DFT results

Task: estimate the DFT-r2SCAN result for an O atom (neighbours Ga at 1.83 Å (which has 4 O), Ga at 1.90 Å (4 O), Ga at 2.12 Å (4 O); 2.57 Å from the defect) at interstitial H (charge -1; as H on metal; nearest metals Ga at 1.5 Å, Zn at 2.1 Å, Ga at 2.7 Å, Zn at 2.9 Å and Ga at 3.1 Å) in a-GaZnO (Ga:Zn = 1:1) (remark: not checked against measurements; a learned potential made the glass; usually not the lowest form at this charge; includes a lasting rearrangement of the glass; without the cell's charged background, about 0.2 eV higher per unit of positive charge; with the core hole its sign may differ).
Answer: ΔEB(O 1s, initial state) with respect to the pristine-film O average 0.20 eV and initial-state oxygen 1s core-electron binding energy minus that of the same atom without the defect -0.62 eV